Computed values

wurtzite CdTe (space group P6_3mc), p-type conduction by PBEsol on HSE06 bands + spin-orbit coupling => phonon cutoff energy 21 meV
PbPdLa (space group P-62m) by PBEsol + spin-orbit coupling => phonon cutoff energy 20 meV